Computed values

(101) surface of α-cristobalite SiO2 with a single-silanol density of 4.9 nm⁻², etch step (*CH2)SiF(CH3)2 + HCl(g) → *CH3 + SiClF(CH3)2(g) (HCl breaking the last Si-C back bond), 1.63 nm² cell / r²SCAN+rVV10 / equilibrium length of the product's new C-H bond: 1.09 angstrom